First-principles data

According to GGA-PBE, As1 Br1 Mg2 [#166] (biaxial ε∥ = +0.5%, (10-10) plane) has an E_strained − E_unstrained of 0.108 meV/atom and a direction-averaged in-plane stress σip (positive for tension) of 0.155 GPa.
According to GGA-PBEsol, Ge3 Ir1 La1 [#107] has an average volume per atom of 19.6 A^3/atom.
At the PW91 level, C1 N1 Nb1 Zr1 [#99] (under uniaxial strain of -1.5% in the [001] direction) shows an electronic DOS in a window of about ±0.4 eV centered on the Fermi energy of 0.381 states/eV per atom.
At the r²SCAN level, SnHgSeTe [Pmm2] (-3% uniaxial strain along [001]) shows an electronic DOS in a window of about ±0.2 eV centered on the Fermi energy of 0.188 states/eV per atom, an average vF of 7.238 10⁵ m/s, an E_strained − E_unstrained of 1.638 meV/atom and a stress along the uniaxial loading direction (positive for tension) of -0.656 GPa.
According to GGA-PBE, Ag1 Au1 Pd1 Sn1 [#156] has an electronic DOS in a window of about ±0.2 eV centered on the Fermi energy of 0.450 states/eV per atom.
According to RPBE, RuPdGe2 [Pmn21] (+1.5% biaxial strain in the (100) plane) has an E_strained − E_unstrained of 5.737 meV/atom and a direction-averaged in-plane stress σip (positive for tension) of 3.825 GPa.
At the GGA-PBEsol level, Re1 W3 [#123] (remark: without LO-TO splitting) shows a highest optical phonon frequency at Γ of 219 1/cm.
At the MACE-MPA-0 (machine-learned potential) level, sodium bismuth disulfide [#166] (at 4.5 gigapascals) shows a Hill shear modulus of 31.19 GPa, a modulus of elasticity (Hill average) of 79.71 GPa, a C11 of 108.6 GPa, a C12 of 38.43 GPa, a C13 of 41.17 GPa and a C33 of 82.92 GPa.
At the PET-OMat-S (machine-learned potential) level, Ga2 In3 N5 [#8] shows a Hill shear modulus of 71.18 GPa, a modulus of elasticity (Hill average) of 181.4 GPa, a polycrystalline Poisson's ratio ν (Hill average) of 0.274, an estimated Vickers hardness (empirical correlation) of 10.75 GPa, an aggregate compressional wave velocity VP of 5.952 km/s and a shear sound speed (polycrystalline) of 3.320 km/s.
According to revPBE, Ge2 Ta1 Ti1 [#65] (remark: doubtful: it includes the strain energy of another functional's geometry) has an enthalpy of formation of -0.20 eV/atom.
At the DFT-LDA level, Ga2 Si1 Te1 [#156] (biaxial ε∥ = +1%, (0001) plane) (remark: without LO-TO splitting) shows a highest optical phonon frequency at Γ of 371 1/cm.
According to GGA-PBE, O4 V1 W1 [#51] (without spin polarization) has a unit-cell edge length a of 5.891 angstrom, a b of 3.993 angstrom, a unit-cell parameter c of 8.639 angstrom, a density of 4.883 g/cm³ and an average nearest-neighbor distance of 1.868 angstrom.